Calculated properties

Task: estimate the PBE+D3(BJ) result for hexagonal close-packed Li (remark: doubtful: it includes the strain energy of another functional's geometry).
Answer: energy relative to the face-centred cubic (fcc) structure 0.54 meV atom⁻¹